DFT results

2H-silver ferrite [P6_3/mmc], (10-10)-oriented surface by r2SCAN+U -> cation-site H2O adsorption energy -0.68 eV, cation-site NH3 adsorption energy -0.81 eV, cation-site adsorption energy of H2O relative to that of NH3 0.13 eV